Computed values

Calculations on PbGe3 [Cmcm] with GGA-PBE (remark: without LO-TO splitting) yield a highest Γ-point phonon frequency of 245 1/cm.